First-principles data

- Ti2PbBaO6 (space group P4mm, no. 99): r²SCANh calculated band gap 3.0 eV